First-principles data

## tetragonal MgHf$_{2}$Pt$_{2}$ (P4/mbm)
r2SCAN results
CIELAB lightness: 77
a* (CIELAB colour): 0.00
CIE 1976 b* coordinate: 5
CIELAB chroma C*: 5

## cubic ScMg$_{3}$Pd$_{2}$ (Fd-3m)
r2SCAN results
CIELAB lightness: 83
a* (CIELAB colour): -1
CIE 1976 b* coordinate: 3
CIELAB chroma C*: 3

## orthorhombic Pd$_{4}$Se (Fdd2)
r2SCAN results
CIELAB lightness: 80
a* (CIELAB colour): 1
CIE 1976 b* coordinate: 4
CIELAB chroma C*: 4

## tetragonal La$_{3}$Mg$_{2}$Zn (P4/mmm)
r2SCAN results
CIELAB lightness: 81
a* (CIELAB colour): 1
CIE 1976 b* coordinate: -1
CIELAB chroma C*: 2